Computed values

Task: estimate the DFT-r2SCAN result for Ni6GaAs (P4/mmm).
Answer: volume 11.1 Å³ per atom

Q: What does DFT-r2SCAN give for MgVFe4 (F-43m)?
A: The C11 is 209 GPa, the C12 is 77.2 GPa and the C44 is 94.8 GPa.

Task: estimate the r2SCAN+rVV10 result for SbTeSe3 (P21/m).
Answer: DOS at EF with SOC 0.08 per eV per atom

Task: estimate the DFT-r2SCAN result for δ-TiH2 (Fm-3m).
Answer: electronic DOS at the Fermi energy 0.50 per eV per atom

Q: What does DFT-r2SCAN give for CaIrInGa (C2/m)?
A: The DOS at EF with SOC is 0.48 per eV per atom.

Task: estimate the DFT-HSE06 result for Y2Te3 (C2/m).
Answer: calculated VBM–CBM gap 1.13 eV

Task: estimate the DFT-r2SCAN result for Sc2PtCuAl4 (Amm2).
Answer: main component Vzz of the EFG tensor at Cu 2.79 ×10²¹ V/m², (Vxx − Vyy)/Vzz at the Cu site 0.30, absolute value of the nuclear quadrupole coupling constant of copper 14.8 MHz and Cu NQR frequency ν_NQR (highest line) 7.53 MHz

Q: What does DFT-r2SCAN give for Pd2Pt5Si3 (Cmc21)?
A: The volume is 14.8 Å³ per atom.